Calculated properties

Hg3PO4Cl (P2_13, no. 198) | DFT (LDA) (remark: doubtful: it includes the strain energy of another functional's geometry) | ΔH_f: -1.38 eV atom⁻¹
GaNi2Ho6 (Immm, no. 71) | DFT-PBE | ΔH_f: -0.38 eV atom⁻¹
ordered Cd0.25Mg0.75O (Pm, no. 6) | DFT-PBE | ΔH_f: -2.19 eV atom⁻¹
YAgOTe (R3m) | DFT (r2SCAN) (remark: doubtful: it includes the strain energy of another functional's geometry) | ΔH_f: -1.58 eV atom⁻¹
CO2 (P6422) | DFT (LDA) | ΔH_f: -0.97 eV atom⁻¹
PbB2SnO6 (R-3, no. 148) | SevenNet-0 (machine-learned potential) | ΔH_f: -2.03 eV atom⁻¹
NbTlCGe (R3m, no. 160) | DFT-PBE | ΔH_f: 0.38 eV atom⁻¹
Ge4Bi3SbTe10 (Pm, no. 6) | LAK (remark: doubtful: it includes the strain energy of another functional's geometry) | ΔH_f: -0.01 eV atom⁻¹
MoTiSSe3 (P3m1, no. 156) | rev-vdW-DF2 (remark: doubtful: it includes the strain energy of another functional's geometry) | ΔH_f: -0.92 eV atom⁻¹
ordered HfGe0.5Si0.5O4 (I-4, no. 82) | DFT-PBEsol | ΔH_f: -2.98 eV atom⁻¹
ordered Sn0.25Si0.75O2 (P3m1, no. 156) | revPBE (remark: doubtful: it includes the strain energy of another functional's geometry) | ΔH_f: -2.20 eV atom⁻¹
Y2GeSiO7 (Cm, no. 8) | SCAN (remark: doubtful: it includes the strain energy of another functional's geometry) | ΔH_f: -3.22 eV atom⁻¹